DFT results

Task: estimate the OFR2 result for orthorhombic ordered Nb2Te0.5S0.5 (Imma).
Answer: density of states within about 0.4 eV of the Fermi level 0.620 states/eV per atom

Task: estimate the DFT-LDA result for orthorhombic MgZr3 (Fmmm).
Answer: density of states within about 0.4 eV of the Fermi level 1.025 states/eV per atom

Q: What does r2SCAN meta-GGA give for monoclinic BaNbP2O8 (C2/m) (under uniaxial strain of +2.25% in the [100] direction, other dimensions fixed) (remark: doubtful: a missing or small moment may come from starting with too little spin, or none)?
A: The density of states within about 0.4 eV of the Fermi level is 0.427 states/eV per atom.

Q: What does HSE12s give for orthorhombic IrSiGe (Pmn21)?
A: The density of states within about 0.4 eV of the Fermi level is 0.268 states/eV per atom and the energy of mixing from IrGe2 and IrSi2 in the Pnnm structure is -9.410 meV/atom.